Simulation summary

Al3VO6 [R3, No. 146], cadmium dopant on a vanadium site (Cd_V), 1 in 4 | GGA-PBE | M_tot per cell 5 μ_B | maximum atom-resolved spin moment 1.228 μ_B